Within r2SCAN, orthorhombic GaCu$_{3}$Ti (Cmcm) is found to have an optical reflectivity R at 450 nm of 41 %, an optical reflectivity R at 550 nm of 45 %, an optical reflectivity R at 633 nm of 48 % and an optical reflectivity R at 650 nm of 49 %.
Within r²SCAN+rVV10, monoclinic Bi$_{2}$Au$_{3}$Sb$_{2}$ (C2/m) is found to have an optical reflectivity R at 450 nm of 64 %, an optical reflectivity R at 550 nm of 67 %, an optical reflectivity R at 633 nm of 68 % and an optical reflectivity R at 650 nm of 69 %.
orthorhombic GaLaN (Cmcm) was studied in r2SCAN, where its optical reflectivity R at 450 nm equals 29 %, its optical reflectivity R at 550 nm equals 30 %, its optical reflectivity R at 633 nm equals 40 % and its optical reflectivity R at 650 nm equals 41 %.
Within r2SCAN, cubic CuPt$_{6}$Mn (Fm$\bar{3}$m) is found to have an optical reflectivity R at 450 nm of 67 %, an optical reflectivity R at 550 nm of 65 %, an optical reflectivity R at 633 nm of 65 % and an optical reflectivity R at 650 nm of 66 %.
Within r²SCAN+rVV10, orthorhombic BiAgGeTe$_{3}$ (Imm2) is found to have an optical reflectivity R at 450 nm of 76 %, an optical reflectivity R at 550 nm of 76 %, an optical reflectivity R at 633 nm of 74 % and an optical reflectivity R at 650 nm of 74 %.
Within r2SCAN, tetragonal AgZr$_{2}$Sc$_{2}$ (I4/mmm) is found to have an optical reflectivity R at 450 nm of 52 %, an optical reflectivity R at 550 nm of 53 %, an optical reflectivity R at 633 nm of 60 % and an optical reflectivity R at 650 nm of 61 %.
La2Pt5B (I4mm) was studied in r2SCAN, where its optical reflectivity R at 450 nm equals 43 %, its optical reflectivity R at 550 nm equals 54 %, its optical reflectivity R at 633 nm equals 54 % and its optical reflectivity R at 650 nm equals 54 %.
tetragonal InPd$_{2}$Th$_{2}$ (P4/mbm) was studied in r2SCAN, where its optical reflectivity R at 450 nm equals 48 %, its optical reflectivity R at 550 nm equals 54 %, its optical reflectivity R at 633 nm equals 55 % and its optical reflectivity R at 650 nm equals 55 %.
rhombohedral Pt$_{6}$Ba$_{2}$GeSb (R$\bar{3}$m) was studied in r2SCAN, where its optical reflectivity R at 450 nm equals 49 %, its optical reflectivity R at 550 nm equals 47 %, its optical reflectivity R at 633 nm equals 47 % and its optical reflectivity R at 650 nm equals 47 %.
Within r2SCAN, cubic Cu$_{3}$AsSe$_{4}$ (P$\bar{4}$3m) is found to have an optical reflectivity R at 450 nm of 33 %, an optical reflectivity R at 550 nm of 27 %, an optical reflectivity R at 633 nm of 31 % and an optical reflectivity R at 650 nm of 31 %.
Within r²SCAN+rVV10, Ba2PtAgN (P4/mmm) is found to have an optical reflectivity R at 450 nm of 43 %, an optical reflectivity R at 550 nm of 34 %, an optical reflectivity R at 633 nm of 39 % and an optical reflectivity R at 650 nm of 40 %.
Within r²SCAN+U, orthorhombic NbTiO$_{4}$ (Cmmm) is found to have an optical reflectivity R at 450 nm of 14 %, an optical reflectivity R at 550 nm of 9 %, an optical reflectivity R at 633 nm of 15 % and an optical reflectivity R at 650 nm of 16 %.
Within r2SCAN, monoclinic Pt$_{3}$Rh$_{4}$Mo$_{2}$ (C2/m) is found to have an optical reflectivity R at 450 nm of 70 %, an optical reflectivity R at 550 nm of 71 %, an optical reflectivity R at 633 nm of 72 % and an optical reflectivity R at 650 nm of 72 %.
orthorhombic Pt$_{5}$CaAs$_{2}$ (Immm) was studied in r2SCAN, where its optical reflectivity R at 450 nm equals 45 %, its optical reflectivity R at 550 nm equals 51 %, its optical reflectivity R at 633 nm equals 52 % and its optical reflectivity R at 650 nm equals 52 %.
tetragonal RhVTi$_{2}$ (P4/mmm) was studied in r2SCAN, where its optical reflectivity R at 450 nm equals 46 %, its optical reflectivity R at 550 nm equals 53 %, its optical reflectivity R at 633 nm equals 58 % and its optical reflectivity R at 650 nm equals 59 %.
cubic AuFe$_{4}$Zr (F$\bar{4}$3m) was studied in r2SCAN, where its optical reflectivity R at 450 nm equals 53 %, its optical reflectivity R at 550 nm equals 60 %, its optical reflectivity R at 633 nm equals 62 % and its optical reflectivity R at 650 nm equals 62 %.